DFT results

| compound | space group | experiment | functional | result |
|---|---|---|---|---|
| monoclinic BSF | #8 | - | rev-vdW-DF2 | ρ_calc 1.93 g cm⁻³ |
| orthorhombic Rb₂LiPO₄ | #36 | - | DFT-r2SCAN | ρ_calc 3.63 g cm⁻³; E_hull (compound itself excluded from the hull) -20 meV/atom; cohesive energy E_c 4.67 eV atom⁻¹ |
| Cs2MgVCl6 | P-3m1 | - | r2SCAN+U | ρ_calc 3.23 g cm⁻³; E_hull (compound itself excluded from the hull) 5 meV/atom |
| monoclinic K₂OsBr₆ | #14 | - | r2SCAN+rVV10 | ρ_calc 4.66 g cm⁻³; E_hull (compound itself excluded from the hull) -38 meV/atom; cohesive energy E_c 3.20 eV atom⁻¹ |
| orthorhombic CeSnSe₄ | #44 | - | r2SCAN+rVV10 | ρ_calc 5.66 g cm⁻³; E_hull (compound itself excluded from the hull) 75 meV/atom; cohesive energy E_c 4.21 eV atom⁻¹ |
| trigonal CsCuCl₃ | #147 | - | r2SCAN+rVV10 | ρ_calc 2.06 g cm⁻³; E_hull (compound itself excluded from the hull) 131 meV/atom; cohesive energy E_c 3.12 eV atom⁻¹ |
| orthorhombic TaNiB | #63 | - | r2SCAN+rVV10 | ρ_calc 12.71 g cm⁻³; cohesive energy E_c 7.17 eV atom⁻¹; Fermi-level density of states 0.33 per eV per atom |
| rhombohedral Hf₂Nb₂N₃ | #166 | - | DFT-r2SCAN | ρ_calc 11.04 g cm⁻³; cohesive energy E_c 7.16 eV atom⁻¹; Fermi-level density of states 0.42 per eV per atom |
| orthorhombic MnVN₂ | #63 | - | DFT-r2SCAN | ρ_calc 6.27 g cm⁻³; cohesive energy E_c 5.25 eV atom⁻¹; Fermi-level density of states 0.241 per eV per atom |
| ThTe3 | P21/m | density 7.4 g/cm³ (monoclinic, pycnometric) | rev-vdW-DF2 | ρ_calc 7.26 g cm⁻³; E_hull (compound itself excluded from the hull) -4 meV/atom |
| orthorhombic Ag₂BaTiS₄ | #70 | - | DFT-PBE | ρ_calc 4.55 g cm⁻³; E_hull (compound itself excluded from the hull) -6 meV/atom; cohesive energy E_c 4.14 eV atom⁻¹ |
| SnTe | Pnma | SnTe (Fm-3m): density 6.452 g/cm³ (300 K) | rev-vdW-DF2 | ρ_calc 6.38 g cm⁻³; E_hull (compound itself excluded from the hull) 26 meV/atom; Fermi-level density of states 0.01 per eV per atom |
| orthorhombic Mg₂Hg | #62 | - | DFT-PBE | ρ_calc 6.38 g cm⁻³; E_hull (compound itself excluded from the hull) -17 meV/atom; cohesive energy E_c 1.27 eV atom⁻¹; Fermi-level density of states 0.38 per eV per atom |
| SrThO3 | Pnma | density 7.07 g/cm³ (orthorhombic perovskite, theoretical density) | DFT-r2SCAN | ρ_calc 7.20 g cm⁻³; E_hull (compound itself excluded from the hull) 76 meV/atom; cohesive energy E_c 6.88 eV atom⁻¹ |
| rhombohedral PbGeO₃ | #148 | PbGeO3 (phase not stated): density 6.54 g/cm³ (single crystal) | r2SCAN+rVV10 | ρ_calc 7.25 g cm⁻³; E_hull (compound itself excluded from the hull) -16 meV/atom; cohesive energy E_c 4.83 eV atom⁻¹ |
| Ti2N2IBr | Pmm2 | - | rev-vdW-DF2 | ρ_calc 4.67 g cm⁻³; E_hull (compound itself excluded from the hull) 16 meV/atom |